elementary step H₂O₂* → OOH* + H* on Rh(111) precovered with 1.9 cyclopentadienyl groups per nm², slab area 1.57 × 10⁻¹⁴ cm² per cell / r2SCAN+rVV10//rev-vdW-DF2 (remark: the same calculation in rev-vdW-DF2 missed its lab check on clean surfaces' barriers; any barrier to entering the layer is left out; the slab's lower magnetic state isn't used; a reactant or product has no intact minimum; further bonds break past the saddle) / transition-state energy relative to the gas-phase reactant -0.27 eV